| Crystal | Symmetry | Functional | 400–700 nm absorption cross section per volume of a sphere in water in the small-particle limit [μm²/μm³] | 700–1350 nm absorption cross section per volume of a sphere in water in the small-particle limit [μm²/μm³] |
|---|---|---|---|---|
| AlIn2Se4 | I-42m, no. 121 | r²SCAN+rVV10 | 5.7 | 12 |
| AuCuPt2Sc4 | R-3m, no. 166 | r²SCAN | 29 | 6.5 |
| Sr2Rh4Sb3 | Cmce | r²SCAN | 23 | 7.0 |
| AgBi2PtO6 | R3 | r²SCAN | 9.1 | 5.3 |
| LaZnTl | P63/mmc | r²SCAN | 19 | 5.7 |
| Co6FeGe | P-6m2, no. 187 | r²SCAN | 12 | 3.8 |
| AlAgZr6 | I4/mmm, no. 139 | r²SCAN | 16 | 4.5 |
| Sr2Au4InGa3 | P-4m2 | r²SCAN | 26 | 4.8 |